At the DFT (r2SCAN) level, an O vacancy capturing one H in amorphous In-Ge-O (In:Ge = 5:1) (remark: a learned potential made the glass; not checked against measurements) shows a spread (1σ) over sites in the reaction energy per H of H2 gas filling the vacancy, with charge 0 empty and +1 filled and the Fermi energy at the CBM of 0.27 eV and a spread (1σ) over sites in the reaction energy per H of H2 gas filling the vacancy, with charge +2 empty and +1 filled and the Fermi energy at the CBM of 0.40 eV.